DFT results

an N dangling bond (backed by two Si) with S in place of the N near the interface of Si3N4 on Si(001), 0.4 Å into the amorphous Si3N4 from interface 1 by DFT (r2SCAN) (remark: one site in one model; one charge is only metastable; its depth differs with its charge; the same calculation in HSE06 missed its lab check) => transition level above valence band of Si (+2/0) -1.21 eV, transition level above valence band of Si (+1/0) -1.94 eV
Si vacancy with added H near the interface of SiO2 on Si(001) (model 2), 2.7 Å deep in Si, measured from interface 1 by HISS (remark: one site in one model; the same calculation in HSE06 missed its lab check) => transition level above valence band of Si (+1/0) 0.09 eV, transition level above valence band of Si (0/-1) 0.90 eV
H interstitial near the interfaces of a ZrO2/SiO2/Si(001) gate stack, 2.1 Å on the SiO2 side of interface 2, the first interface of SiO2 with ZrO2, bonds to 1 O (q = +1), to 1 Zr (q = -1) by DFT (r2SCAN) (remark: one site in one model; the same calculation in HSE06 missed its lab check) => transition level above valence band of Si (+1/-1) 0.04 eV
O vacancy near the interface of Hf0.5Zr0.5O2/SiO2 on Si(001), 0.1 Å into the amorphous Hf0.5Zr0.5O2 from interface 2, the first interface of SiO2 with Hf0.5Zr0.5O2, at a site bonded to 1 Si + 2 Zr by DFT (r2SCAN) (remark: one site in one model; one charge is only metastable; the glass itself may hold the carrier; not converged with the cell's size; the same calculation in HSE06 missed its lab check) => transition level above valence band of Si (0/-1) 0.93 eV
As replacing the dangling-bond Si (backed by two Si and one O) near HfO2 on Si(001), interface 1 (HfO2 on the upper Si(001) face), 0.5 Å into the Si by DFT (r2SCAN) (remark: one site in one model; the same calculation in HSE06 missed its lab check) => transition level above valence band of Si (0/-2) 0.61 eV
interstitial H near the interface of HfO2/SiO2 on Si(110), 3.4 Å into the Si from interface 1, the upper (110) face of Si against SiO2, bonded to 2 Si at charge +1, bonded to 1 Si at charge -1 by DFT (r2SCAN) (remark: one site in one model; a metastable level in HSE06; the same calculation in HSE06 missed its lab check) => transition level above valence band of Si (+1/0) 0.57 eV
interstitial N atom near the interface of a Si4O5N2 layer on Si(001), 1.5 Å into the Si from interface 2, bonded to 3 Si at charge +1, bonded to 2 Si at charge -1 by DFT (r2SCAN) (remark: one site in one model; includes a wider rearrangement of the stack; its rebonding leaves an atom further out short of a bond; the defect moves or rebonds away from this site; the same calculation in HSE06 missed its lab check) => transition level above valence band of Si (+1/0) 0.30 eV
missing Si atom close to the Si2N2O/Si(001) heterointerface, 3.5 Å deep in Si, measured from interface 1 by hybrid DFT (HSE06) (remark: one site in one model; a broken-symmetry spin state; this method missed its lab check) => transition level above valence band of Si (+1/0) 0.07 eV